First-principles data

We ran HSEsol on a neutral Au antisite on the Zn site (8-fold site) in La2Au3Zn6 (P31m, trigonal) (33 atoms/cell) and found that its density of states within about 0.4 eV of the Fermi energy is 0.486 states/eV per atom. We ran DFT-PBEsol on KCaSbI6 (P312, trigonal) and found that its elastic constant C33 is 9.97 GPa, its elastic constant C44 is 4.10 GPa, its Poisson's ratio (Hill) is 0.341, its aggregate compressional wave velocity VP is 1.960 km/s, its transverse elastic wave velocity in the polycrystal is 0.964 km/s and its Debye temperature ΘD from the average sound velocity is 91.02 K. When TaV2N3 (R32, rhombohedral) is calculated with hybrid DFT (HSE06), the density of states within about 0.4 eV of the Fermi energy is 0.053 states/eV per atom, the GH is 272.1 GPa, the Young's modulus (Voigt–Reuss–Hill average) is 655.7 GPa, the ω_max(Γ) of the simulation cell is 698.9 cm-1, the energy relative to the composition-weighted average of TaN and VN in their P-6m2 forms is 23.74 meV per atom and the Poisson's ratio (Hill) is 0.205. We ran SCAN+rVV10 on a W atom occupying a vanadium lattice site (site 2 of 3) in Ba2V3O9 (P2_1, monoclinic) (sublattice concentration 1/6) (remark: doubtful: it includes the strain energy of another functional's geometry) and found that its energy of substitution is 1.55 eV. We ran HISS on a neutral vacancy on the C sublattice (next to 3 Si and 1 Sn) in SnSi5C2Ge4 (P1, triclinic) (24 atoms/cell) and found that its density of states within about 0.4 eV of the Fermi energy is 0.125 states/eV per atom. We ran hybrid DFT (HSE06) on CsYLuBr7 (Amm2, orthorhombic) and found that its energy relative to the composition-weighted average of CsY2Br7 and CsLu2Br7 in their Cmmm forms is 0.561 meV per atom. We ran DFT-PBEsol on a neutral Sn-on-Sc antisite in Sc6Sn2O (P-3m1) (27-atom cell) and found that its density of states within about 0.4 eV of the Fermi energy is 1.008 states/eV per atom. We ran DFT (r2SCAN) on a Sc atom occupying a Ti lattice site (8-fold site) in Cs4Ti3S14 (C2/c, monoclinic) (sublattice concentration 1/6) and found that its lattice parameter a is 21.74 angstrom, its length of lattice vector b is 8.538 angstrom, its c is 14.10 angstrom, its doped-site bond distance d_avg, averaged over the 8 nearest neighbours is 2.639 angstrom and its volumetric strain based on volume per atom is 0.792 %. We ran HSE12 on a Cu atom occupying a Cr lattice site in V3Cr2 (I4/mmm, tetragonal) (sublattice concentration 1/10) and found that its density of states within about 0.4 eV of the Fermi energy is 0.601 states/eV per atom. We ran DFT (r2SCAN) on the (100) surface of In4AlPAs4 (I-4m2, tetragonal) (8.4 Å slab) and found that its surface energy σ is 0.64 J m⁻². We ran MACE-MPA-0 (machine-learned potential) on PdGeBi (C2/m, monoclinic) and found that its V/N is 23.0 A^3/atom. When Zr2MoSi6 (C222, orthorhombic) is calculated with DFT (LDA) (remark: doubtful: it includes the strain energy of another functional's geometry), the heat of formation is -0.55 eV atom⁻¹. We ran DFT (LDA) on a neutral vacancy on the C sublattice (site 2 of 3) in ZrTi5C6 (P-3m1, trigonal) (48-atom host supercell, chemical potentials taken from the elemental phases) (remark: doubtful: it includes the strain energy of another functional's geometry) and found that its formation enthalpy is 1.00 eV. When the (100) surface of Y2ScGe2 (P4/mbm, tetragonal) (10.9 Å slab) is calculated with DFT (LDA) (remark: doubtful: it includes the strain energy of another functional's geometry), the surface energy σ is 1.72 J m⁻². We ran MACE-MPA-0 (machine-learned potential) on V3Cr2W3 (Fmmm) and found that its compression modulus is 292 GPa. We ran HSEsol on a two-dimensional crystal of Hf2TaSe6 (R-3, rhombohedral) (number of layers: 3) and found that its computed Eg is 0.00 eV. We ran DFT (LDA) on an Ag atom occupying a Hg lattice site (next to 1 Cl and 1 P) in Hg2PCl2 (C2/m, monoclinic) (sublattice concentration 1/12) (remark: doubtful: the moment doesn't fit the electron count, so bands are partly filled on this k-mesh) and found that its total spin moment per cell is 0.778 μ_B and its maximum site-projected spin moment is 0.200 μ_B. We ran DFT-PBEsol on the (110) surface of Ba2SrGa (P4/mmm, tetragonal) (11.6 Å slab) and found that its surface energy σ is 0.44 J m⁻². We ran hybrid DFT (HSE06) on a (100)-oriented film of Ta7Mo (~9 Å thick ({110} of the parent cubic lattice), outermost Mo replaced by W) and found that its work function φ is 4.95 eV. When a neutral Xe interstitial in LaOs2B2 (Fddd) (30-atom cell) is calculated with DFT (r2SCAN), the density of states within about 0.4 eV of the Fermi energy is 0.305 states/eV per atom. When an Al atom occupying a Hg lattice site (next to 4 Te) in Hg2ZnSTe2 (P3m1, trigonal) (sublattice concentration 1/8) is calculated with DFT-PBEsol, the computed occupied-unoccupied gap is 0.000 eV. When a Nb atom occupying a Zr lattice site in Zr2Co3Si4 (P2_1/c, monoclinic) (sublattice concentration 1/8) is calculated with DFT-PBEsol, the density of states within about 0.4 eV of the Fermi energy is 0.545 states/eV per atom. We ran r²SCAN+D4 on Rb3BAs2 (C2/c, monoclinic) and found that its computed largest spacing between adjacent energy levels near the Fermi level is 1.853 eV and its computed occupied-unoccupied gap is 1.853 eV. We ran HISS+SOC on the (11-20) surface of Ta2VC2 (R-3m) (9.2 Å film) (remark: doubtful: it includes the strain energy of another functional's geometry) and found that its surface energy σ is 3.75 J m⁻². We ran DFT-PBEsol on the (10-10) surface of NaYTl2Cl6 (R-3) (8.7 Å film) and found that its surface energy σ is 0.26 J m⁻². We ran DFT-PBEsol on Ta8V3Mo (I4mm) and found that its compression modulus is 208 GPa. When an Au atom occupying a Zn lattice site in Fe3ZnC (Pm-3m, cubic) (sublattice concentration 1/8) is calculated with DFT (r2SCAN), the energy of substitution is 0.03 eV. When the (10-10) surface of hR24-WB3 (4.5 Å slab) is calculated with DFT (r2SCAN), the average nearest-neighbor distance is 1.794 angstrom, the vertical distance between the film's topmost and bottommost nuclei is 3.075 angstrom and the minimum nearest-neighbour distance is 1.596 angstrom. When Ag2Cu7 (Immm, orthorhombic) is calculated with DFT-PBEsol, the heat of formation is 0.05 eV atom⁻¹. We ran DFT (LDA) on the (11-20) surface of Co2Cu5 (R-3m, rhombohedral) (5.0 Å slab) and found that its magnetic moment per atom is 0.49 μB/atom. We ran DFT-PBEsol on Sc5RuPd4 (P4/mmm, tetragonal) and found that its lowest zone-centre optic mode frequency (negative when imaginary) is 51.32 cm-1. When a neutral vacancy on the Te sublattice (site 2 of 2) in a sheet of In8Te2Se3S3 (32 atoms/cell) is calculated with hybrid DFT (HSE06) (remark: doubtful), the electron affinity is 4.59 eV.